First-principles data

Q: What does r2SCAN on r2SCAN+rVV10 geometries give for 2H-phase MoTe2 (P63/mmc) with 12.5% substitution of Re for Mo (dopant density 1.6×10²¹ cm⁻³) (bulk layered crystal, periodic array of neutral dopants, at the undoped r2SCAN+rVV10 lattice, site symmetry mm2, no spin-orbit coupling) (remark: not checked against measurements; another form is close in energy, and other methods may prefer it)?
A: The K conduction valley energy referenced to the CBM in the undoped host is 0.139 eV, the E_VBM − Ev(K) in the undoped host is 0.071 eV and the change upon doping in how far the K valence valley lies below the VBM is -0.077 eV.

Task: estimate the PBEsol ΔSCF on r2SCAN+rVV10 geometries result for a Cl atom (bonded to Al, and to Al of the surface; Cl-Al 2.39 Å, Cl-surface Al 2.24 Å) of intact adsorbed AlCl3 on AlN(0001), with three F for every four top Al atoms (coverage 1.00 per nm²) (remark: not checked against measurements; the slab has an unscreened polarization field; partly dissociated, with a bond stretched by over 18%; at best metastable, as a reacted form is lower; a bond of the surface opens).
Answer: Cl 2p3/2 binding energy shift relative to Cl bonded to Al in gas-phase AlCl3 -0.77 eV

Q: What does r2SCAN+rVV10 give for a Pb adatom on bare TiN(100) (remark: this method missed its lab check on barriers; the program warned about an electronic state)?
A: The lowest-barrier direction's hop activation energy is 0.607 eV.

Task: estimate the LDA on r2SCAN+rVV10 geometries result for an isolated GeO2(001) slab of 10 cation planes built from the α-PbO2-like Pbcn phase (indexed on a 4.3 × 5.3 × 4.8 Å cell, bare) (remark: not checked against measurements).
Answer: surface energy γ (mean of both faces) 1.57 J m-2

Task: estimate the rev-vdW-DF2 result for Rh(cyclo[CH2CHCHCHCHCH])(MeCp) adsorbed on Rh(100) (remark: a bond is so stretched that an adsorbate may be little more than its pieces).
Answer: minimum Rh-Rh bond length between adsorbate and surface 2.50 Å, d(C_ads–Rh_surf), shortest 2.11 Å, r_max(C–C), adsorbate-internal bonds 1.53 Å and r_max(Rh–C), adsorbate-internal bonds 2.17 Å

Task: estimate the HSE06-D3(BJ)//r2SCAN+rVV10 with a ωB97M-V cluster correction result for the etch step (*Si)(*SiH)2Si(OCH3) + HF(g) → (*Si)(*SiH)SiF(OCH3) + *SiH2 (HF breaking the Si-Si chain bond) on Si(110):H (1 H per top Si) (1.25 nm² cell) (remark: not checked against measurements).
Answer: energy change on adsorption of the intact reactant (negative if bound) -0.29 eV and ΔE_rxn from isolated reactants to product -0.32 eV

Q: What does DFT-LDA give for polar orthorhombic (Pca21) Hf0.5Zr0.5O2 with Sr on 3.12% of the cation sites and compensating vacancies on 1.56% of the O sites ((111) film at 0% biaxial strain, one quasi-random Zr16Hf15SrO63 cell, uniform polarization reversal with oxygen crossing the cation planes, through Pbcm) (remark: not checked against measurements)?
A: The polarization switching barrier is 148.2 meV per formula unit, the energy difference between the reversed and initial states at fixed dopant positions is 0.5 meV per formula unit and the Psp (half the switching charge along c) is 65.1 μC cm⁻².

Q: What does HSE give for C on O's site next to La on Hf's site in monoclinic HfO2 (space group P21/c) (on the O site with 3 Hf neighbours at a mean 2.08 Å, net spin 1 μB at charge +2 and 2 μB at charge +1, in a metastable form at charge +2) (remark: it has rearranged away from the named sites; one charge is never the lowest (negative U); the host also self-traps holes; such values missed their lab check)?
A: The PL FWHM (0 K, hole capture, initial charge +1) is 0.52 eV.

Q: What does DD-PBE0 on HSE06 geometries give for germanium substituting for gallium adjacent to a native oxygen interstitial in β-Ga2O3 (charge 0, spin 1/2, on the Ga site with 4 O at a mean 1.84 Å, about C1 symmetry, nucleus: Ga with 6 O at 1.93 to 2.07 Å, 2.89 Å from the atom with the most spin) (remark: this charge is never the stable one)?
A: The ⁶⁹Ga quadrupole coupling constant is -12.1 MHz and the net spin within the atom's Voronoi cell is -0.004 electrons.

Task: estimate the HSE06 on r2SCAN geometries result for an O atom (bonded to 1 In and 2 Ga; 3.16 Å from the defect) at interstitial H (charge +1; as a hydroxyl; nearest metals Ga at 2.4 Å, Ga at 2.5 Å, Ga at 2.6 Å, Ga at 2.8 Å and Ga at 3.1 Å) in amorphous In-Ga oxide (In:Ga = 1:5) (remark: such values missed their lab check; a learned potential made the glass; includes a lasting rearrangement of the glass).
Answer: NQCC C_Q for ¹⁷O 6.59 MHz

Q: What does DD-PBE0 on HSE06 geometries give for silicon substituting for arsenic adjacent to zinc substituting for gallium in zincblende GaAs (charge -1, spin 1/2, about C3v symmetry, nucleus: As with 4 Ga at 2.45 to 2.46 Å, 8.05 Å from the atom with the most spin, mean of 3 alike)?
A: The CQ(⁷⁵As) is -3.36 MHz and the net spin within the atom's Voronoi cell is 0.013 electrons.

Q: What does r²SCAN give for a vacancy on the phosphorus sublattice adjacent to hydrogen at an interstitial site in cubic GaP (charge -1, Cs symmetry, atom: the defect's H, with 1 Ga as neighbours)?
A: The largest wavenumber from the one-atom partial Hessian (rest of the lattice frozen) is 1571 1/cm, the ν̃_E (intermediate-stiffness axis, all other atoms fixed) is 590 1/cm and the lowest vibrational wavenumber from the single-atom partial Hessian (all other atoms frozen) is 510 1/cm.

Task: estimate the PBEsol on rescaled r2SCAN geometries result for He_{i} migration in Pd2Si (space group P-62m) (remark: not checked against measurements).
Answer: activation barrier for 3D migration neglecting zero-point vibrational energy 1.92 eV and 3D diffusion barrier with r2SCAN zero-point correction 1.92 eV

Q: What does r2SCAN+rVV10 give for wurtzite AlN with Dy on 25% of the cation sites (stress-free, one quasi-random Al36Dy12N48 cell, uniform polarization reversal through the layered hexagonal structure) (remark: not checked against measurements)?
A: The polarization switching barrier is 250.5 meV per formula unit, the energy difference between the reversed and initial states at fixed dopant positions is 10.8 meV per formula unit and the Psp (half the switching charge along c) is 113.8 μC cm⁻².

Q: What does harmonic transition-state theory on r2SCAN+rVV10//rev-vdW-DF2 give for the reaction Hf(N(CH3)2)Cp(NH)* → HfCp(NH)* + N(CH3)2* on Hf/N-terminated HfN(100) (remark: the same calculation in rev-vdW-DF2 missed its lab check on barriers)?
A: The log10(k1/s⁻¹), forward step, T = 200 °C is -0.5, the log10(k1/s⁻¹), forward step, T = 300 °C is 1.9, the log10(k1/s⁻¹), forward step, T = 400 °C is 3.6 and the log10(k_rev/s⁻¹) at 300 °C, per site at unit coverages is 5.6.

Q: What does PBEsol ΔSCF on r2SCAN+rVV10 geometries give for a surface O atom (bonded to 3 Zr, and to S of the adsorbate; 0.2 Å below the adsorbate-free surface's top heavy atom) beside reacted SF4 (split into F3S (on O and Zr) and F (on Zr)) on clean m-ZrO2(-111) (coverage 0.75 per nm²) (remark: its lab check passed, but had no case like this; other products may be lower)?
A: The O 1s binding energy (referenced to the vacuum level of the adsorbate-free surface, calibrated to one measured line) is 538.43 eV and the EB(O 1s) − EB(substrate O 1s) is 3.09 eV.